{"formula": "orthorhombic Pt3NiNb4", "sg": "Fmm2", "xc": "PET-OMat-S (machine-learned potential)", "energy of formation [eV per atom]": -0.50}